Calculated properties

The (110) face of cubic FeRuSnZr [F-43m] (4.4 Å thin film) was studied in r2SCAN+rVV10, where its density of states within about 0.2 eV of the Fermi level equals 0.898 states/eV per atom, its spin polarisation near the Fermi level equals -33.04 % and its largest spin moment on one atom equals 2.546 μB.